## monoclinic hafnia, vacancy-scandium pair (v_O–Sc_Hf), O site surrounded by 4 Hf atoms averaging 2.20 Å away, m_tot(q = 0) = 1 μB, m_tot(q = -1) = 0 μB, q = 0 not in its ground-state configuration
r2SCAN results
remark: such energies were too low in their lab check
vertical emission energy for radiative electron capture at charge state 0: 0.42 eV
vertical electron photoionization energy of the defect in charge state -1: 2.26 eV

## 4H-silicon carbide, vacancy-germanium pair (v_Si–Ge_Si), hexagonal–hexagonal Si site pair, spin magnetic moment 2 μB at charge 0 and 3 μB at charge -1, in a higher-lying local minimum at charge 0
HISS results
remark: the same atoms are lower as another defect; may be a broken-symmetry spin state; the pair isn't bound at some charges; such values missed their lab check
vertical emission energy for radiative electron capture at charge state 0: 1.68 eV
vertical electron photoionization energy of the defect in charge state -1: 2.19 eV
vertical photoluminescence energy for hole capture at charge -1: 1.49 eV
Franck-Condon photoionization energy for hole release from charge 0: 2.00 eV

## monoclinic ZrO2 in P21/c, interstitial Zr, net spin 0 μB at charge +4 and 1 μB at charge +3
DD-r2SCAN results
remark: an unsure charge correction; the host also self-traps holes; such values missed their lab check
vertical photoluminescence energy for hole capture at charge +3: 2.42 eV
Franck-Condon photoionization energy for hole release from charge +4: 4.17 eV

## cubic carbon in Fd-3m, vacancy-boron pair (v_C–B_C), total spin moment of 0 μB in the +1 charge state and 1 μB in the 0 charge state
DD-r2SCAN results
remark: such values missed their lab check
vertical emission energy for radiative electron capture at charge state +1: 4.68 eV
vertical electron photoionization energy of the defect in charge state 0: 4.90 eV
vertical photoluminescence energy for hole capture at charge 0: 0.69 eV
Franck-Condon photoionization energy for hole release from charge +1: 0.91 eV

## magnesia, substitutional titanium on the magnesium site, total spin moment of 1 μB in the +1 charge state and 2 μB in the 0 charge state
DD-r2SCAN results
remark: such values missed their lab check
vertical emission energy for radiative electron capture at charge state +1: 1.33 eV
vertical electron photoionization energy of the defect in charge state 0: 4.11 eV
vertical photoluminescence energy for hole capture at charge 0: 4.51 eV
Franck-Condon photoionization energy for hole release from charge +1: 7.29 eV

## silicon, silicon-antimony pair (Si_i–Sb_Si), total spin moment of 1 μB in the +2 charge state and 0 μB in the +1 charge state
DD-r2SCAN results
remark: it has rearranged away from the named sites; the pair isn't bound at some charges; such values missed their lab check
vertical emission energy for radiative electron capture at charge state +2: 0.72 eV
vertical electron photoionization energy of the defect in charge state +1: 1.07 eV
vertical photoluminescence energy for hole capture at charge +1: 0.08 eV
Franck-Condon photoionization energy for hole release from charge +2: 0.43 eV

## aluminum nitride, vacancy-beryllium pair (v_N–Be_Al), total spin moment of 0 μB in the +2 charge state and 1 μB in the +1 charge state
HISS results
remark: such values missed their lab check
vertical emission energy for radiative electron capture at charge state +2: 3.13 eV
vertical electron photoionization energy of the defect in charge state +1: 5.90 eV
vertical photoluminescence energy for hole capture at charge +1: 0.71 eV
Franck-Condon photoionization energy for hole release from charge +2: 3.49 eV

## β-gallium(III) oxide, vacancy-fluorine pair (v_Ga–F_O), Ga site with 4 O neighbours at a mean 1.84 Å and O site with 3 Ga neighbours at a mean 1.91 Å, magnetic moment 3 μ_B at q = +1 and 2 μ_B at q = 0, metastable configuration at q = 0
DD-r2SCAN results
remark: the spin is unsure; the host also self-traps holes; such values missed their lab check
vertical photoluminescence energy for hole capture at charge 0: 0.54 eV
Franck-Condon photoionization energy for hole release from charge +1: 3.36 eV